Calculated properties

When orthorhombic CdAu2GeS4 in Pmn2_1 is calculated with SCAN, the theoretical band gap is 1.28 eV.

When tetragonal Ni4AgPtFe2 in P4/mmm is calculated with DFT-PBEsol, the theoretical band gap is 0.00 eV.

We ran DFT-PBEsol on orthorhombic In2IrBa in Cmcm (at 3 GPa) and found that its theoretical band gap is 0.00 eV.

When triclinic C10H16N2S2 in P-1 (at 1 GPa) is calculated with r²SCAN+rVV10, the theoretical band gap is 2.74 eV.